Mg4GaSn5 (P4/mmm, #123)
functional: DFT-PBEsol
bulk modulus: 50 GPa

CdSnSCl2 (Cmcm, #63)
functional: DFT (LDA)
bulk modulus: 42 GPa